r2SCAN gives monoclinic SrCs$_{2}$SiO$_{4}$ in #11 a cell volume per atom of 19.8 Å^3/atom.
r²SCAN+rVV10 predicts that triclinic V$_{3}$Ca$_{3}$Sr$_{2}$O$_{13}$ in #2 has a cell volume per atom of 13.8 Å^3/atom.